Simulation summary

r²SCAN predicts that Ga substituting for Sn in MgZr6Sn (space group P-6m2) (1 in 6) has an electronic density of states near the Fermi level (within about 0.4 eV) of 0.874 states/eV per atom. AM05 gives tetragonal C1 La1 Ru2 Zn2 (space group P4/mmm, #123) an electronic density of states near the Fermi level (within about 0.4 eV) of 0.483 states/eV per atom.